Computed values

Crystal & Symmetry & System & Method & Remark & Result \\
\hline
asymmetric 83° (1 0 1̄)/(3̄ 3 2̄) GB in C11b-WSi₂ & - & - & r2SCAN meta-GGA & - & radius of the largest interstitial hole, to the nearest nucleus 2.10 Å \\
a shorted capacitor of polar (Pca21) Hf0.5Zr0.5O2 (001) between W(110) electrodes & - & 8 cation planes thick, ordered alloy, bcc W strained to fit the film, abrupt single-domain model, polarization counted from cubic fluorite, with Y in place of all the outermost cations and 1/2 O removed for each outermost cation at its top interface, polarized away from the top interface, at the interface that the polarization points toward & r²SCAN+rVV10 & not checked against measurements & distance from the film's outermost cations to the electrode's first plane 2.59 Å; buckling of the electrode's first plane 0.33 Å; Bader charge of the nearer half of the electrode 0.08 e/nm²; mean Bader charge of the film's outermost O -1.26 e; greatest height of the film's O beyond its outermost cations 0.95 Å \\
Al(CH3CH(CH2)CH3)2Cp adsorbed on Al-terminated Al3Ta(110) & - & - & rev-vdW-DF2 & some starts fell apart, so it may be short-lived & zero-point energy change on adsorption -0.02 eV; net Bader charge on the adsorbate -0.75 e; work function change on adsorption (one adsorbate per 1.86 nm²) -0.22 eV; highest harmonic wavenumber of the adsorbate 3138 cm-1 \\
the gas-phase ligand exchange Ir(CH2CHCH2)(CO)3 + SiH2Cl2 → IrCl(CO)3 + SiH2ClCH2CHCH2 & - & - & transition-state theory with Eckart tunneling on PBE0-D3(BJ)//ωB97X-D3(BJ) & not checked against measurements; part of the path wasn't followed, so the barrier may be higher & log10 of the rate constant in cm³ molecule⁻¹ s⁻¹ (100 °C, high-pressure limit) -30.7; log10 of the rate constant in cm³ molecule⁻¹ s⁻¹ (200 °C, high-pressure limit) -27.5; log10 of the rate constant in cm³ molecule⁻¹ s⁻¹ (300 °C, high-pressure limit) -25.3; log10 of the rate constant in cm³ molecule⁻¹ s⁻¹ (400 °C, high-pressure limit) -23.8 \\
non-crystalline In–Ga–Zn oxide with [In]:[Ga]:[Zn] = 2:1:1 & - & H atom (of a hydroxyl; nearest O at 1.043 and 1.45 Å; its O has Ga at 2.02 Å (which has 3 O), In at 2.19 Å (5 O), In at 2.29 Å (7 O)) at interstitial H (charge -1; as a hydroxyl; nearest metals Ga at 2.4 Å, In at 2.7 Å, In at 2.7 Å, In at 2.8 Å and In at 2.8 Å) & HSE06 on r²SCAN geometries & such values missed their lab check, which had only other elements; a learned potential made the glass; metals trap two of the electrons, and in HSE06 such forms are almost never as stable as charge +1 & quadrupole coupling C_Q of ²H 0.113 MHz; field-gradient asymmetry η 0.05 \\
[ZnCl₄]2- in aqueous media & - & tetrahedral, spin multiplicity 1 & B3LYP-D4/C-PCM with no outer waters & - & zero-point energy 9.1 kJ/mol; harmonic wavenumber of the symmetric stretch of the bonds to Zn 255 cm-1; coordination number of Zn 4 \\
nitrogen substituting for oxygen in amorphous InGaZnO₄ with a low density of 5.24 g/cm³ & - & O site originally coordinated by Ga (1.83 Å), Zn (1.98 Å) and In (2.05 Å), EF at the CBM, referenced to ½N₂ and ½O₂ & HISS & a learned potential made the glass; not checked against measurements, and a related check on crystals missed; a single hole may be bound too weakly; one site in one model & formation energy (charge 0) 4.68 eV \\
the aqueous cleavage of the Si-C bond of Si(OH)3-CH2SiH3 (a cluster model of SiC or SiCO) by acid hydrolysis with H3O⁺ & - & no further explicit waters, etchant at 1 mol/L, direct path with no adduct & PBE0-D3(BJ)/SMD//B3LYP-D4 & this method missed its lab check; with so few waters the separated reactants lie too high, so the etchant seems too reactive & Gibbs energy barrier at 25 °C (largest rise from the reactants or any minimum reached first) 120.1 kJ/mol; log10 of the Eyring rate per bond in s⁻¹ (25 °C, 1 mol/L of etchant) -8.3 \\
Be-doped m-Hf₀.₅Zr₀.₅O₂ (P21/c), 3.12 cat% Be, with 1.56% compensating O vacancies & - & in-plane lattice fixed to the polar phase's (111) plane at -2% biaxial strain, most stable orientation of this phase, one Zr₁₆Hf₁₅BeO₆₃ special quasirandom structure & r²SCAN+rVV10 & the monoclinic phase is strongly distorted & mean Born effective charge of Be 2.00 e; mean Born effective charge of Hf 5.19 e; mean Born effective charge of Zr 5.26 e; mean Born effective charge of O -2.60 e \\
amorphous SrTiO3 & - & reaction Ti-O + H2O → Ti-OH + H-O of one molecule with one Ti-O bond, at one 1.8 Å bond picked for a low transition state, with the attacked Ti bonded to 5 O, and the leaving O to 1 Ti and 3 Sr at angles of 100°, 100° and 106° to the bond & r²SCAN+rVV10 & a learned potential made the glass; other bonds change too; rough, as the saddle's unstable mode wasn't resolved; the attacked bond doesn't fully break; a higher saddle may lie on the way & zero-point correction to the transition-state energy (relative to the free gas and the empty glass) 0.09 eV \\
wurtzite AlN & P63mc & Ge on N's site, net spin 3 μB at charge +2 and 2 μB at charge +1 & HSE06 hybrid DFT & such values missed their lab check & emission width at 0 K (electron capture at charge +2) 0.50 eV; emission width at 0 K (hole capture at charge +1) 0.48 eV \\
a-In-Zn-O (cation ratio In:Zn = 5:1) & - & O atom (bonded to 4 In at 2.11 to 2.25 Å), sample 2, generated by quenching, no defect introduced & r2SCAN meta-GGA & such values missed their lab check; a learned potential made the glass & quadrupole coupling C_Q of ¹⁷O 1.46 MHz; field-gradient asymmetry η 0.58 \\